crystal	space group	case	functional	remark	substitution energy [eV]
La4Pt	#87	substitutional Zn on the Pt site, 1 in 5	r2SCAN+SOC	-	1.6
Hf2PdNiSi4	#6	substitutional Sb on the Si site (site 4 of 4), 1 in 16	PET-MAD-S 1.6 (machine-learned potential)	-	0.6
CaAl2Te4	#66	substitutional Bi on the Te site (site 2 of 2), 1 in 16	r2SCAN+rVV10	-	2.1
Zr4GaN2S	#187	substitutional Hf on the Zr site (site 2 of 2), 1 in 16	r2SCAN	-	0.1
Ag5PO4Se	#129	substitutional Sb on the P site, 1 in 4	HSE06	doubtful: it includes the strain energy of another functional's geometry	5.5
Sr5As3	#193	substitutional Si on the As site, 1 in 12	PET-MAD-S 1.6 (machine-learned potential)	-	2.0
TaWS2Se2	#160	substitutional Cl on the Se site (next to 3 W), 1 in 8	r2SCAN+D3(BJ)	-	0.5
Co3Si	P63/mmc	Ru substituting for Co, 1 in 18	r2SCAN+rVV10	-	0.2
Cu2CdSiS4	Pmn21	Ca substituting for Cu, 1 in 8	PBEsol	-	-1.1
La2Ag2O5	#12	substitutional Hg on the Ag site, 1 in 8	PET-MAD-S 1.6 (machine-learned potential)	-	0.3
Hf3Sn2S5Se5	#156	substitutional In on the Sn site (site 2 of 2), 1 in 6	PBEsol	doubtful: it includes the strain energy of another functional's geometry	0.2
Hf6C	#162	substitutional B on the C site, 1 in 4	r2SCAN	-	1.5
CaF2-type cobalt disilicide	-	substitutional Cr on the Co site, 1 in 8	r2SCAN	-	2.3
Sr3Zn2Sn4	#12	substitutional Sb on the Sn site (3-fold site), 1 in 12	HSE06	-	-0.2
Nb6RuIn	Pm-3	Ir substituting for Ru, 1 in 4	PET-OMat-S (machine-learned potential)	-	-0.9
A15 V3Ir	#223	substitutional Li on the Ir site, 1 in 8	r2SCAN	-	4.1
wurtzite CdTe	P63mc	Ga substituting for Cd, 1 in 18	PBEsol	doubtful	0.9
Mo3S4	#148	substitutional Br on the S site (3-fold site), 1 in 16	PBEsol	-	-0.2
CaLaPd5P2	#123	substitutional Hf on the Ca site, 1 in 4	r2SCAN+SOC	doubtful: it includes the strain energy of another functional's geometry	-0.3
lithium niobate-type zinc metagermanate	-	substitutional B on the Ge site, 1 in 8	LDA	doubtful: it includes the strain energy of another functional's geometry	0.8
CuNiIrS4	Imma	Nb substituting for Ir, 1 in 4	r2SCAN	-	-1.8
AlB2-type yttrium diboride	#191	substitutional Ir on the Y site, 1 in 8	HSE06	-	1.3
Mg2Zn2S3Se	#160	substitutional Ga on the Zn site (next to 4 S), 1 in 8	LDA	doubtful: it includes the strain energy of another functional's geometry	1.3
ZrGaAl2	#139	substitutional Sn on the Ga site, 1 in 9	HSE06	-	0.5
Mg2CdTe3	#9	substitutional I on the Te site (site 1 of 3), 1 in 18	PBEsol	doubtful	0.9
SrGa3Al4	#123	substitutional Ge on the Al site, 1 in 16	WC	doubtful: it includes the strain energy of another functional's geometry	0.2
Bi3Se3O	#176	substitutional Cl on the O site, 1 in 4	r2SCAN+D3(BJ)	doubtful	1.1
CsRbCd2Sb2	#99	substitutional Si on the Sb site (site 1 of 2), 1 in 8	vdW-DF2	doubtful: it includes the strain energy of another functional's geometry	1.5
HfNbTi2O8	#25	substitutional P on the O site (site 8 of 8), 1 in 16	PBEsol	-	5.6
BiSb5Te9	#156	substitutional Sn on the Bi site, 1 in 4	optB86b-vdW	doubtful: it includes the strain energy of another functional's geometry	0.0
HfTaNb2S8	-	substitutional Se on the S site (next to 2 Nb and 1 Ta) in a sheet, 1 in 24	HSE06	doubtful: it includes the strain energy of another functional's geometry	0.3
Sc7Co2Se2	Imm2	V substituting for Sc (next to 3 Se), 1 in 21	r2SCAN	-	1.3